Formula; System; Method; Remark; Result
Si0.5Ge0.5(100)-(2×1), with one H on each dimer atom; etch step (*Ge)2(*SiH)Ge• + NF3(g) → (*Ge)2(*SiH)GeF + NF2(g) (the dangling bond taking F from NF3), 1.22 nm² cell; r2SCAN+rVV10; one random arrangement of the alloy; "barrier ZPE correction (referenced to the adsorbed initial state) -0.05 eV; vibrational zero-point correction to the saddle-point energy relative to the infinitely separated reactants -0.04 eV; zero-point contribution to the adsorption energy of the reactant 0.02 eV; ZPE correction to the reaction energy (separated reactants → separated products) -0.05 eV"
reaction Ru(C6H6)(chd)* → Ru(C6H6)* + chd* on Ru(10-15) precovered with 11.8 H per nm²; 1.69 nm² cell, chd: 1,3-cyclohexadiene; optB88-vdW//rev-vdW-DF2; "the same calculation in rev-vdW-DF2 missed its lab check on clean surfaces' barriers; an adsorbate's ring lies on the surface, and has nearly left its metal; DFT didn't follow the whole path"; activation energy from the adsorbed reactant 0.34 eV